DFT results

Formula & Symmetry & System & Method & Remark & Result \\
\hline
RuGaF6 & R-3 & neutral Ru vacancy, 32-atom cell & HSE & - & calculated largest spacing between adjacent energy levels near the Fermi level 2.492 eV; calculated HOMO-LUMO energy gap ΔE_HL 2.492 eV; net magnetic moment of the simulation cell (spin only) 6 μ_B; max. atomic spin moment m_s 1.340 μ_B \\
(001)-oriented orthorhombic TlRb2Br3 surface & Immm & 21.5 Å slab & r2SCAN+rVV10 & doubtful: it includes the strain energy of another functional's geometry & surface energy σ 0.27 J m-2 \\
monoclinic TiCr2O4 & C2/c & vanadium-on-titanium substitution, site fraction 1/4 & r²SCAN & - & net magnetic moment of the simulation cell (spin only) 1 μ_B; max. atomic spin moment m_s 3.085 μ_B \\
monoclinic NbTaAsP & Pc & zirconium-on-tantalum substitution (site 1 of 2), site fraction 1/8 & HSE & doubtful: it includes the strain energy of another functional's geometry & ΔE_sub -0.59 eV \\
monoclinic Al3Ru6NbTi2 & C2/m & neutral vacancy on the ruthenium sublattice (next to 4 Al, 2 Nb and 2 Ti), 24-atom cell, chemical potentials of the pure elements & HSE & doubtful: it includes the strain energy of another functional's geometry & formation energy 2.99 eV \\
monoclinic SnIn2 & C2/m & - & GGA-PBEsol & - & DOS near E_F (about ±0.2 eV) 0.445 states/eV per atom \\
triclinic Be4SiGe3P2Sb2As4 & P1 & - & GGA-PBEsol & - & formation energy per atom -0.09 eV/atom \\
rhombohedral AlIn3Sc3N7 & R3m & neutral scandium on the indium site (site 2 of 3), calculated in a cell of 42 atoms & evGW0@r2SCAN & - & calculated largest spacing between adjacent energy levels near the Fermi level 2.247 eV; calculated HOMO-LUMO energy gap ΔE_HL 2.247 eV \\
HfTi3Ga2 & Pmc21 & - & PET-OMAD-S (machine-learned potential) & - & bulk modulus 114 GPa \\
rhombohedral TiZr4Hf3N8 & R-3m & carbon-on-nitrogen substitution (next to 3 Hf and 3 Zr), site fraction 1/16 & HSE & - & DOS near E_F (about ±0.4 eV) 0.279 states/eV per atom \\
(100)-oriented orthorhombic GaZn2Ti3 surface & Cmmm & 5.9 Å slab & HSE & doubtful: it includes the strain energy of another functional's geometry & surface energy σ 1.87 J m-2 \\
(001)-oriented monoclinic NbVO4 surface & C2/m & 12.5 Å slab & GAM & - & magnetization M 0.33 Bohr magnetons per atom \\
tetragonal NiRb3O2 & P4_2/mnm & - & r²SCAN & - & V/N 24.0 A^3/atom \\
rhombohedral In3Se & R-3m & - & PBEsol+D3(BJ) & - & DOS near E_F (about ±0.4 eV) 0.400 states/eV per atom \\
tetragonal TcRbCs2O4 & I-42m & - & SG4 & doubtful & hole eff. mass (directional harmonic avg.) 5.240 mₑ \\
Y3Pt2Ni & P21/m & Ca substituting for Y (next to 1 Ni and 6 Pt), 1 in 12 & BEEF-vdW & doubtful: it includes the strain energy of another functional's geometry & ΔE_sub 0.71 eV \\